Computed values

When an In atom (bonded to 5 O; 3.60 Å from the defect) at interstitial H (charge +1; as a hydroxyl; nearest metals In at 2.7 Å, In at 2.8 Å, Zn at 2.9 Å, In at 3.2 Å and In at 3.6 Å) in low-density amorphous structure of InGaZnO₄ at 4.75 grams per cubic centimetre is calculated with r2SCAN (remark: not checked against measurements; a learned potential made the glass; includes a lasting rearrangement of the glass; without the cell's charged background, about 0.2 eV higher per unit of positive charge; with the core hole its sign may differ), the initial-state ΔBE(In 1s) vs. the In mean in the defect-free film is 0.07 eV and the initial-state In 1s core-level binding energy shift relative to the same atom in the defect-free structure is 0.14 eV.